{"formula": "marcasite-type nickel diselenide", "sg": "Pnnm", "xc": "DFT (r2SCAN)", "NN Se–Se separation [angstrom]": 2.40, "shortest Ni–Se bond length [angstrom]": 2.50}
{"formula": "C12H10CdN6O3", "sg": "P-1", "xc": "r2SCAN+rVV10", "average partial charge on cadmium by Bader partitioning [e]": 1.33, "average partial charge on carbon by Bader partitioning [e]": 0.40, "average partial charge on oxygen by Bader partitioning [e]": -1.26, "average partial charge on nitrogen by Bader partitioning [e]": -0.74, "average partial charge on hydrogen by Bader partitioning [e]": 0.21}